DFT results

Ca1 Fe4 Mn4 O24 Sr7 (space group R3m) (species: O2) was studied in DFT-r2SCAN, where its mean reaction energy for full O2 release equals 8.18 eV per molecule and its total releasable O2 content by weight equals 25.9 %.